Simulation summary

We ran PBEsol on Sc2IrAgAl4 (space group Amm2) ((010) in-plane biaxial strain of -0.5%) and found that its density of states N(E) averaged over approximately EF ± 0.2 eV is 0.454 states/eV per atom, its strain-induced change in total energy is 0.548 meV/atom and its average in-plane stress (tensile positive) is -0.908 GPa.
When Mg4Zn3O7 (space group R-3m) ((0001) in-plane biaxial strain of -2%) is calculated with r²SCAN, the average electron effective mass is 0.38 m₀.
When Ir3Co (space group I4/mmm) is calculated with HSE06, the computed energy band gap is 0.00 eV.
When Pb4H6Cl10Si4 (space group P-1) (-3.6% uniaxial deformation along [100], cell otherwise fixed) is calculated with LDA (remark: doubtful), the directionally averaged hole effective mass (harmonic mean) is 4.233 m₀.
When LaGa6Al (space group P4/mmm) (+1% uniaxial strain along [110]) is calculated with r²SCAN (remark: doubtful), the density of states N(E) averaged over approximately EF ± 0.2 eV is 0.353 states/eV per atom and the strain-induced change in total energy is -0.458 meV/atom.
We ran HSE06+BSE on N (space group C222_1) (pressurized to 0.5 GPa) and found that its binding energy of the first direct exciton is 6.057 eV, its E_opt (first bright exciton) is 7.683 eV, its absorption edge at α = 10 μm⁻¹ is 7.613 eV, its R at 589 nm is 3.115 % and its optical constant n at 589 nm is 1.429. Experiment gives N2 (solid) at ambient pressure a refractive index of 1.22 (at 488 nm, 60 K).
When PbSrTi2O6 (space group P4/mmm) (pressurized to 2 GPa) is calculated with r²SCAN, the cell volume per atom is 12.0 A^3/atom.
We ran PBEsol on InGaAl6P8 (space group Cm) and found that its cell volume per atom is 21.0 A^3/atom.
We ran r²SCAN on CdHgSSe (space group P3m1) ((0001) in-plane biaxial strain of -0.8%) and found that its unit-cell edge length a is 4.235 Å, its unit-cell parameter c is 7.027 Å, its density ρ is 6.451 g/cm^3, its mean nearest-neighbour (NN) spacing is 2.585 Å, its minimum first-shell distance around S is 2.562 Å and its longest S–X distance (X = first-shell neighbor) is 2.565 Å.
When Y2SiCrO8 (space group I-4) (pressurized to 2 GPa) is calculated with HSE06, the computed direct gap Eg,dir is 2.105 eV and the median of the energy distribution of optical transitions is 7.397 eV.
When In5NAs4 (space group I4/mmm) is calculated with LDA, the formation energy from the elements is 0.02 eV atom⁻¹.
We ran PBEsol+D3(BJ) on MgCd3Zn2Se6 (space group Cm) (remark: doubtful: it includes the strain energy of another functional's geometry) and found that its formation energy from the elements is -0.59 eV atom⁻¹.